Q: What does r²SCAN + transition-state theory give for Cl interstitial in an amorphous Ga-Zn mixed oxide (Ga:Zn = 2:1 by moles of metal) (mean over sites) (remark: a learned potential made the glass; not checked against measurements; a lower hop is often missed; one hop doesn't show how mobile it is)?
A: The log₁₀(k/s⁻¹) for the lowest-barrier Cl hop to another site, q = -1, 100 °C is -4.6, the log₁₀(k/s⁻¹) for the lowest-barrier Cl hop to another site, q = -1, 250 °C is 0.3 and the log₁₀(k/s⁻¹) for the lowest-barrier Cl hop to another site, q = -1, 400 °C is 3.0.

Q: What does RPBE give for Cl-segregated Ru(0001)/TaN(0001) coincidence interface, with TaN in the WC prototype and Ta-terminated (one solute atom per 1.01 nm², matched at 16:13 surface cells, rotated by 13.9°, TaN strained by 2.2% and 2.2%) (remark: not checked against measurements; an idealized interface, with no sites tried inside the TaN)?
A: The segregation energy at the most stable site, relative to a substitutional site in bulk Ru (negative = favorable segregation) is -1.21 eV.

Task: estimate the HSE06 result for interstitial oxygen (O_i) in ferroelectric orthorhombic hafnium dioxide (net spin 0 μB at charge +2 and 1 μB at charge +1, in a metastable form at charge +2) (remark: one charge is never the lowest (negative U); the host itself traps this carrier about as well).
Answer: (2+/+) defect level above the top of the valence band 0.35 eV and (2+/+) defect level below the bottom of the conduction band 5.73 eV

Q: What does r²SCAN+rVV10 give for the reaction H* + H* → H2(g) (recombinative desorption) at two bonded surface atoms (In-H and N-H) on otherwise clean GaN(10-10) (1.32 nm² cell)?
A: The ZPE(separated products) − ZPE(initial state) is -0.21 eV.

Q: What does r2SCAN give for an extra Ga atom in amorphous La2O3 (Fermi level at mid-gap) (remark: not checked against measurements; a learned potential made the glass)?
A: The thermodynamically stable charge state is 3 e.

Q: What does r2SCAN give for Mn on an Al site at the Σ7 (321)[-111] symmetric tilt grain boundary of CsCl-structured NiAl (one solute atom per 0.92 nm²) (remark: not checked against measurements)?
A: The Δ(2γ_int) per solute atom in the Rice-Wang model, solute at its most stable site on either fracture surface (negative = embrittling) is 0.18 eV, the Δ(2γ_int), solute at its most stable site on either fracture surface is 0.03 J/m² and the surface segregation energy from a substitutional site in bulk NiAl, solute at its most stable site on either fracture surface (negative if bound) is -0.05 eV.

Task: estimate the r2SCAN result for an In atom (bonded to 6 O and 1 H; to 6 O without the defect; 2.02 Å from the defect) at an O vacancy with one H 3.2 Å away (charge -1; as H on metal; the missing O was bonded to 1 In and 2 Ga; the metals nearest to the vacant site are In at 1.7 Å, Ga at 1.7 Å, Ga at 2.2 Å, Ga at 2.6 Å and Ga at 3.5 Å) in amorphous InGaO_x (In/Ga = 1/1) (remark: such values missed their lab check, which had only other elements; a learned potential made the glass; metals trap two of the electrons, and in HSE06 such forms are almost never as stable as charge +1; includes a lasting rearrangement of the glass).
Answer: ¹¹⁵In quadrupolar coupling constant C_Q -92 MHz and electric-field-gradient (EFG) asymmetry η 0.81

Q: What does optB88-vdW//rev-vdW-DF2 give for the reaction O2* → 2 O* on Ir(211) precovered with 1.6 (Cp) per nm² (1.82 nm² cell) (remark: the same calculation in rev-vdW-DF2 missed its lab check on clean surfaces' barriers; the clean surface's value is doubtful; the clean surface's cell may differ in width)?
A: The change in apparent activation energy relative to the clean surface, both measured from the gas phase is -0.05 eV.